Simulation summary

Ba2ZrTiO6 (Pmm2), +0.5% biaxial strain in the (010) plane
functional: DFT-PBE
remark: doubtful
directional harmonic mean hole mass ⟨1/m_h*⟩⁻¹: 1.367 m_e

wurtzite indium antimonide (P6_3mc, no. 186)
functional: PET-OMAD-S+D3(BJ) (machine-learned potential)
bulk modulus B: 42 GPa
experimental value: InSb (zincblende, F-43m): bulk modulus = 47 GPa

Li2SiWO6 (P4/m)
functional: PET-MAD-S 1.6 (machine-learned potential)
bulk modulus B: 181 GPa

monoclinic Zr3Ge3N8 (C2, no. 5)
functional: DFT (LDA)
calculated E_g^dir: 1.505 eV

orthorhombic Lu2CoRu5B4 (Cmmm, no. 65), (010) in-plane biaxial strain of +1%
functional: DFT-PBEsol
DOS within ~0.4 eV of E_F: 0.659 states/eV per atom
strain energy per atom: 2.980 meV per atom
average in-plane stress (tensile positive): 3.813 GPa

orthorhombic CoCdH3 (Cmcm, no. 63), at 4 GPa
functional: r²SCAN+rVV10
V/N: 8.0 Å³/atom

rhombohedral Zn2GaAl3O8 (R-3m, no. 166)
functional: DFT-PBE
remark: doubtful
directional harmonic mean hole mass ⟨1/m_h*⟩⁻¹: 1.348 m_e

rhombohedral TlGa3AlP5 (R3m, no. 160)
functional: DFT-PBEsol
formation enthalpy: -0.28 eV atom⁻¹

InGaAs2 (Cm), +2.4% uniaxial strain along [010]
functional: PW91
remark: doubtful: the gap is so narrow that the bands may be crossed or inverted
calculated band gap: 0.05 eV
experimental value: Ga0.5In0.5As (alloy, F-43m): band gap = 0.72 eV (polycrystal, 300 K, direct, n = 5e16 to 2.5e18 cm-3, photoconductivity)

Al (aluminum)
functional: DFT-PBEsol
calculated density: 2.769 g/cm3
mean nearest-neighbour (NN) spacing: 2.839 Å
unit cell dimension a: 4.015 Å
shortest distance between aluminum and a neighbouring atom: 2.839 Å
experimental value: density = 2.7 g/cm³ (fcc), a = 4.05 Å (fcc, 298 K, X-ray diffraction)

cubic Zn3MnO4 (Pm-3m, no. 221)
functional: DFT-PBEsol
magnetic moment: 0.00 μB per atom

Zn3InGaO6 (R3m), +3.6% biaxial strain in the (0001) plane, other dimensions held
functional: DFT-PBEsol
calculated E_g^dir: 0.830 eV